| Formula | Symmetry | Case | Method | Remark | Energy barrier for CO(ads) dissociation from a machine learning force field (MLFF), with structures optimised by the same model [eV] | Transition-state energy ETS for dissociative adsorption of CO (ML force field for both relaxation and energies) [eV] | MLIP energy of adjacent coadsorbed CO fragments (MLIP-relaxed structures) [eV] |
|---|---|---|---|---|---|---|---|
| Mn₆Co₅Ge | P3m1 | (0001) face | PET-MAD, on structures that it relaxed and DFT didn't | on the Co side of (0001), next to Co and Mn | 1.02 | -1.45 | -2.42 |